BaIrGa2 [R-3m], (11-20) surface, 12.8 Å film by HSE06 -> density of states within about 0.2 eV of the Fermi level 0.443 states/eV per atom
ZrAgAl [Cmcm], (001) surface, 10.8 Å film by HSE06 -> density of states within about 0.2 eV of the Fermi level 0.428 states/eV per atom
TaRu3Al2 [P4/mmm], (110) surface, 4.3 Å film by HSE06 -> density of states within about 0.2 eV of the Fermi level 0.715 states/eV per atom
Ir-Rh-Ni-Al compound IrRhNi2Al4 [P4/mmm, tetragonal], (110) surface, 8.3 Å thick by r²SCAN (remark: doubtful) -> density of states within about 0.2 eV of the Fermi level 0.408 states/eV per atom